hexagonal boron nitride, B–Mg complex (BN–MgB), at the measured lattice, charge +2, spin 1/2, about Cs symmetry, nucleus: B with 3 N at 1.43 to 1.54 Å, 2.45 Å from the atom with the most spin / r2SCAN on HSE06 geometries / ¹¹B nuclear quadrupole coupling eQV_zz/h 3.61 MHz / net unpaired spin inside the atomic Voronoi polyhedron 0.033 electrons